## Ga5As2Sb3 in Imm2
hybrid DFT (HSE06) results
calculated band gap: 0.67 eV

## SiGe in P-6m2, at 1.5 GPa
M06-SX results
calculated smallest direct gap: 1.268 eV

## LiScTe2 in P3m1, trigonal
TM results
formation energy: -1.19 eV per atom

## Cd3HgS2Se2 in R3m, rhombohedral, +2.25% shear strain between [0001] and [11-20]
Stillinger-Weber (force field) results
energy relative to the unstrained cell: 1.210 meV/atom
shear stress: 0.652 GPa

## SrRuTeO6 in P312, trigonal, -2.4% uniaxial strain along [0001]
DFT (r2SCAN) results
net magnetic moment: 0.22 μB per atom

## ZnSc2GeN4 in Pm, monoclinic
DFT (PBEsol) results
mean electron effective mass: 0.22 electron masses

## HfTiSe2Te2 in P-3m1, trigonal
BEEF-vdW results
volume: 27.3 Å³ per atom

## TiCuZnSn in Pmmm
vdW-DF-C09 results
remark: without LO-TO splitting
highest zone-center phonon frequency: 290 cm⁻¹